First-principles data

## WSi2 (I4/mmm, tetragonal), antisite disorder, chemical long-range order 0.90 on a scale from 0 for random to 1 for ordered
DFT-PBEsol results
smallest nearest-neighbour separation between tungsten atoms: 2.52 Å
closest W···Si contact: 2.39 Å
smallest nearest-neighbour separation between silicon atoms: 2.33 Å